DFT results

barium indium arsenide (Ba3In2As4) (space group C2/c, No. 15) was studied in r2SCAN+rVV10, averaged at 300 K, where its average hole effective mass equals 0.46 m_0.
niobium cobalt boride (NbCoB2) (space group Pnma, No. 62) was studied in a learned potential, quasi-harmonic to first order, on a structure that the potential relaxed and DFT didn't, where its thermal expansion coefficient along the c axis at 300 K from a machine-learned potential equals 6.2 10⁻⁶/K.
potassium lithium zirconium phosphide (KLi2ZrP2) (space group P-3m1, No. 164) was studied in r2SCAN+rVV10, where its heat of formation equals -0.82 eV per atom.
Within GGA-PBEsol, B2 MgTl is found to have a logarithmically averaged phonon energy ħω_log including SOC of 5.7 meV, an intrinsic London penetration depth including spin-orbit interaction of 32 nm, a ξ0 (clean limit, with SOC) of 480 nm, a relative spread of the superconducting gap Δk across the Fermi surface with spin–orbit coupling (SOC) of 26 % and a λ × mean-squared phonon energy with spin-orbit interaction of 67 meV².
B2 S4 Sr1 (space group I422, No. 97) (temperature: 300) was studied in r2SCAN+rVV10, where its κL along the highest-κ direction at 300 K (r2SCAN, BTE) equals 23.24 W m-1 K-1, its vdW-corrected r2SCAN phonon thermal conductivity κph in the direction of poorest heat conduction at 300 K equals 4.20 W m-1 K-1, its maximum-to-minimum directional phonon thermal conductivity ratio at 300 K from vdW-corrected r²SCAN equals 5.5, its r2SCAN-BTE orientationally averaged lattice thermal conductivity at 300 K in the isotopically pure limit equals 10.93 W m-1 K-1, its mean phonon Γ/ω (r2SCAN+vdW, 300 K) equals 1.2 % and its relative coherence contribution to the lattice thermal conductivity at 300 K (BTE, r2SCAN) equals 2 %.
Au5Ga4Sb3 (space group R-3m) was studied in r2SCAN+rVV10, where its mean absorption cross section per unit volume of a small sphere in water at wavelengths from 700 to 1350 nm equals 2.0 μm² per μm³ and its mean absorption cross section per unit volume of a small sphere in water at wavelengths from 400 to 700 nm equals 10.4 μm² per μm³.
Within r2SCAN, of the electrons alone, at long wavelengths, lithium calcium antimonide (LiCaSb) (space group F-43m, No. 216) is found to have an optical anisotropy Δn of 0.000 and a refr. index of 2.516.
calcium antimonide (CaSb) (space group P6_3/mmc, No. 194) was studied in r²SCAN, where its heat of formation equals -1.09 eV per atom.